* Pt2TaScCa in I-4m2: WC near-Fermi-level density of states (DOS, window half-width ≈ 0.2 eV) 0.566 states/eV per atom